SiCl3CH3* on Ru(0001); RPBE//rev-vdW-DF2 (remark: the same calculation in rev-vdW-DF2 missed its lab check); binding energy to the surface (negative if bound) 0.50 eV; formation energy ΔEf with respect to gaseous CH4, SiH4, HCl and H2 -1.46 eV
gas-phase reaction AsCl2Br → AsCl2 + Br; CCSD(T)//PBE0-D3(BJ); reaction enthalpy for bond cleavage at 298 K 244.3 kJ/mol
the gas-phase reaction [Cd(OEt)2]2 → 2 Cd(OEt)2; ωB97M(2)//PBE0-D3(BJ) (remark: not checked against measurements); Δ_dissH(298 K) 159.6 kJ/mol
dissociative ionization of gaseous SiOClBr into SiOBr + Cl⁺ + 2 e⁻ by electron impact; PBE0-D3(BJ)//ωB97X-D3(BJ) (remark: not checked against measurements); 0 K thermochemical threshold energy 17.16 eV
orthorhombic Hf0.5Zr0.5O2(100)/amorphous Al2O3 stack, O atom (bonded to 2 Hf at 2.08 to 2.22 Å and 2 Zr at 2.10 to 2.44 Å; 2.8 Å into the orthorhombic Hf0.5Zr0.5O2 from the interface) in a stack; HSE06 ΔSCF (remark: atoms' shifts narrowly missed their lab check; one small model of the interface; the alloy is an ordered stand-in); O 1s core-level shift relative to the mean binding energy inside orthorhombic Hf0.5Zr0.5O2 0.04 eV
single Te vacancy in a freestanding 2H-MoTe2 monolayer; dielectric-dependent range-separated hybrid r2SCAN; thermodynamically stable charge state with the Fermi level at mid-gap 0.00 e; maximum stable defect charge q_max 0.00 e; most negative stable charge state -1 e
gas-phase dissociation GeMe → Ge + CH3; PBE0-D3(BJ)//ωB97X-D3(BJ) (remark: not checked against measurements; an atom's spin-orbit lowering may be too small); BDE(0 K) 2.59 eV
P42/nmc tetragonal ZrO2, Ca on 3.12% of cation sites, compensating O vacancies on 1.56% of O sites, εxx = εyy = +1% referred to the polar phase's (111) plane, this phase's own lowest-energy orientation, one SQS realization, Zr31CaO63; r²SCAN (remark: not checked against measurements); shortest lattice parameter of the pseudocubic cell 5.121 Å; median of the three pseudocubic lattice parameters 5.122 Å; largest pseudocubic lattice parameter 5.241 Å
a-InGaZnO (In:Ga:Zn = 1:4:1), Ga atom (neighbours O at 1.87, 1.94, 1.94, 1.97, 2.14 and 2.32 Å; nearest metal Ga at 2.90 Å; 4.03 Å from the defect) at interstitial H (charge 0; as a hydroxyl; nearest metals Ga at 2.1 Å, Ga at 2.4 Å, Zn at 2.4 Å, Ga at 2.6 Å and Ga at 3.3 Å); HSE06 on r2SCAN geometries (remark: not checked against measurements; a learned potential made the glass; it may ionize in a larger cell; this method's Ga and In couplings were 30 to 70% too small in two measured radicals; the isotropic part lacks core polarization; this form is never the stable one in HSE06); a_iso for ⁶⁹Ga 64.6 MHz; principal value of A(⁶⁹Ga) with the smallest magnitude 62.9 MHz; intermediate-magnitude ⁶⁹Ga A-tensor principal component 63.2 MHz; ⁶⁹Ga hyperfine tensor eigenvalue of greatest magnitude 67.8 MHz
aqueous Si–N cleavage of the Si(NHSiH3)3-NH2 cluster model of SiN_x with water as the reactant and H2SO4 as the promoter, 3 additional explicit water molecules, 1 M preassociated etchant, associative pathway; LC-ωPBE-D3(BJ)/SMD//B3LYP-D4 (remark: this method missed its lab check); ΔG(isolated reactants → Si–N cleavage TS4) at 25 °C -10.9 kJ/mol; free energy of the product complex with respect to the isolated reactants at 25 °C -86.2 kJ/mol
Gd-doped antipolar orthorhombic Pbca HfO2 with 6.25% Gd on the cation sites and 1.56% charge-compensating O vacancies on the O sites, relaxed lattice parameters and positions (zero stress), one Hf30Gd2O63 SQS, no configurational averaging; GGA-PBEsol (remark: not checked against measurements; 4f levels left out); computed energy band gap (counting any defect levels) 3.94 eV
gaseous NiClBr, name: bromochloronickel; ωB97X-D3(BJ); d(Ni–Cl) 2.068 Å; d(Ni–Br) 2.198 Å; θ(Br–Ni–Cl) 180 °
a free-standing (111) film of 5 cation layers cut from monoclinic (P21/c) Hf0.5Zr0.5O2, Hf and Zr in alternate planes, with 1 HCl taken up on each face per 49 Å² cell; r2SCAN+rVV10 (remark: not checked against measurements; sensitive to the arrangement of H); average Bader charge on the cations of cation plane 1, counting from the surface of higher vacuum energy 2.64 e; average Bader charge on the cations of cation plane 2, counting from the surface of higher vacuum energy 2.66 e; average Bader charge on the cations of cation plane 3, counting from the surface of higher vacuum energy 2.66 e; average Bader charge on the cations of cation plane 4, counting from the surface of higher vacuum energy 2.66 e; average Bader charge on the cations of cation plane 5, counting from the surface of higher vacuum energy 2.64 e
gaseous SiCl2(py)⁺, doublet, cation of: dichloro(pyridine)silicon; ωB97X-D3(BJ); r(Si-Cl) (center to ligand) 2.010 Å; d(Si–N) 1.860 Å; Cl–Si–Cl interatomic angle 113 °; θ(Cl–Si–N) 106 °
α-cristobalite SiO2(101) surface with 4.9 single silanol groups per nm², C atom (in C6H20HfLaN3O2; bonded to 3 H and N; one of 5 alike) of the adsorbed product of the step La-O-H* + Hf(NMe2)4 → La-O-Hf(NMe2)3* + HNMe2 (earlier: LaCp3 binds at O-H and loses Cp as CpH, then H2O replaces the grafted group's Cp with OH, releasing CpH (twice)), adsorbed at an areal density of 0.61/nm²; r2SCAN ΔSCF on r2SCAN+rVV10 geometries (remark: not checked against measurements; the product may have lower forms); shift of the carbon 1s binding energy from that of carbon bonded to 3 H and one N in tetrakis(dimethylamino)hafnium vapour 0.13 eV; initial-state contribution to the C 1s core-level shift relative to C bonded to 3 H and N in gas-phase Hf(NMe2)4 0.65 eV; screening component of ΔEB(C 1s) vs. C bound to 3 H and N in TDMAH vapor -0.52 eV
gas-phase reaction BCl2(NMe2) → BHCl2 + MeN=CH2; transition-state theory on r2SCAN-D4//PBE0-D3(BJ) (remark: not checked against measurements); log10 of the high-pressure-limit rate constant in s⁻¹ at 200 °C -15.9; log10 of the high-pressure-limit rate constant in s⁻¹ at 300 °C -10.7; log10 of the high-pressure-limit rate constant in s⁻¹ at 400 °C -7.1
atomic Cl adsorbed on a free monolayer of WS2, areal density of adsorbates: 0.72 nm⁻²; r2SCAN+rVV10 (remark: not checked against measurements); ΔE_ads (negative means binding) -0.81 eV; E_ads (vs. ½ Cl2) 0.50 eV
SiMe2Cl2 adsorbed on amorphous Al2O3 with 7.2 OH per nm², adsorbed without dissociation, 0.90/nm²; RPBE-D3//r2SCAN+rVV10 (remark: not checked against measurements; one small patch, and a learned potential made the glass; the surface is metastable, as it has a lower form; at best metastable, as a reacted form is lower in r2SCAN+rVV10); ΔE_ads (negative means binding) -0.68 eV
Si, Pt at a substitutional site (Pt_Si), N↑ − N↓ equivalent to 0 μB at q = +2 and 1 μB at q = +1; HSE (remark: such values missed their lab check); structural relaxation energy of the q = +2 state from the atomic positions of the q = +1 state 0.13 eV; Huang–Rhys factor in charge state +2, starting from the geometry of charge state +1 8.1; ħΩ (charge +2, +2/+1 configuration coordinate) 16 meV; structural relaxation energy of the q = +1 state from the atomic positions of the q = +2 state 0.14 eV; Huang–Rhys factor in charge state +1, starting from the geometry of charge state +2 8.7; ħΩ (charge +1, +2/+1 configuration coordinate) 16 meV
dissociative attachment process e + ZrCl2Br → Br + ZrCl2⁻ in the gas phase; CCSD(T)//ωB97X-D3(BJ) (remark: not checked against measurements); 0 K thermochemical threshold energy 3.02 eV
wurtzite Al0.67Sc0.33N doped with 8.33% B on the cation sites, ε = -1% (biaxial), (0001) film, Al28Sc16B4N48 SQS supercell, collective wurtzite-to-wurtzite inversion via the layered-hexagonal geometry; HSE06 on r2SCAN+rVV10 geometries (remark: not checked against measurements); ΔEsw (switching barrier) 247.8 meV per formula unit
β-SiC, O on the C site adjacent to the C vacancy (O_C–V_C), 3C polytype, charge +1, spin 1/2, about Cs symmetry, nucleus: Si with 3 C at 1.87 to 1.91 Å and 1 Si at 2.63 Å, with the most spin, mean of 2 alike; HSE (remark: the isotropic part lacks core polarization); smallest-magnitude principal value of the ²⁹Si hyperfine tensor -187 MHz; ²⁹Si principal hyperfine coupling constant (intermediate in magnitude) -190 MHz; ²⁹Si principal hyperfine coupling constant of largest magnitude -277 MHz
elementary step SiH3* + * → SiH2* + H* on NiSi2(111) with Si termination; harmonic transition-state theory on r2SCAN+rVV10//rev-vdW-DF2 (remark: the same calculation in rev-vdW-DF2 missed its lab check on barriers); base-10 logarithm of the forward reaction rate constant in s⁻¹ at 200 °C 3.8; base-10 logarithm of the forward reaction rate constant in s⁻¹ at 300 °C 5.2; base-10 logarithm of the forward reaction rate constant in s⁻¹ at 400 °C 6.3; log10(k_rev/s⁻¹) at 300 °C, per site at unit coverages 5.6
second transition state in the aqueous cleavage of the Si-N bond of Si(OH)3-NH2 (a cluster model of silicon nitride) by water, 2 further explicit waters, in pure water, associative path; at this point: Si-N breaks; ωB97M-V/SMD//B3LYP-D4; Si–N(leaving group) Wiberg bond index 0.22; q_IAO(central Si) 1.90 e; IAO charge on the leaving N -0.81 e